- Ca2NbN3 [C2/c], (001) slab, thickness t = 10.5 Å: LDA surface formation energy 1.8 J/m2
- Zn2HfO4 [Pbam]: HSE06 calculated band gap E_g 4.4 eV
- CsNaPH [P3m1], (11-20) slab, thickness t = 20.3 Å: PBEsol IP 2.9 eV
- TiPtSi2 [Pmn21], (100) slab, thickness t = 10.0 Å: MS-B86bl (remark: doubtful: it includes the strain energy of another functional's geometry) surface formation energy 1.1 J/m2
- LiAuH2 [R-3m], (10-10) slab, thickness t = 9.1 Å: sX-LDA calculated smallest direct gap 1.218 eV
- Ba2CaMg3 [P4/mmm], Sr dopant on a Ca site (Sr(Ca)), 1-in-4 replacement: r2SCAN+SOC substitutional energy 0.0 eV
- TaMo7N8 [Cm], neutral Mo vacancy defect (Vac(Mo)) (site 4 of 5), 32-atom simulation cell: PBEsol electronic density of states near the Fermi level (within about 0.4 eV) 0.423 states/eV per atom
- Ca3Pt4Si2 [C2/m]: r²SCAN electronic density of states near the Fermi level (within about 0.2 eV) 0.491 states/eV per atom